cubic Ni7Ta in Fm-3m, No. 225 by WC (remark: doubtful) => net magnetic moment 0.09 μB/atom
orthorhombic Ti4Zr2VNbAs4 in Amm2, No. 38 by PBEsol => net magnetic moment 0.10 μB/atom
orthorhombic CrTi3CN in Amm2, No. 38, at the lattice parameters of Ti3MoCN by vdW-DF2 => net magnetic moment 0.08 μB/atom
MgNi2O4 in Fd-3m by r2SCAN+rVV10 => net magnetic moment 0.29 μB/atom
cubic CrC in Fm-3m, No. 225, -3% (001) biaxial strain, out-of-plane dimension fixed by r2SCAN => net magnetic moment 0.91 μB/atom
trigonal PtFeF6 in P-31c, No. 163, alternating spin-up and spin-down (0001) planes by mBEEF => net magnetic moment 0.00 μB/atom
trigonal VWSTe3 in P3m1, No. 156, at the lattice parameters of WMoSTe3 by HSE06 => net magnetic moment 0.17 μB/atom
trigonal MnScCsI6 in P312, No. 149, -1.5% (0001) biaxial strain by WC => net magnetic moment 0.56 μB/atom
WCo2Al in Fm-3m, on the lattice of TaCo2Al by TM => net magnetic moment 0.72 μB/atom
orthorhombic MnPt6Co4Fe in Pmm2, No. 25 by HSEsol => net magnetic moment 1.51 μB/atom
CaCrIrGe2 in I-4m2 by LDA => net magnetic moment 0.43 μB/atom
monoclinic CuSO4 in C2/c, No. 15 by LC-ωPBE => net magnetic moment 0.17 μB/atom
orthorhombic Pd4NiCo in Amm2, No. 38 by vdW-DF2 => net magnetic moment 0.67 μB/atom
tetragonal NiPt3 in P4/mmm, No. 123, +1.6% strain along the [001] axis, no transverse cell relaxation by MS-B86bl => net magnetic moment 0.46 μB/atom
BaGd2NiO5 in Immm by r2SCAN => net magnetic moment 1.78 μB/atom
trigonal WMnBaO6 in P312, No. 149 by DSH => net magnetic moment 0.33 μB/atom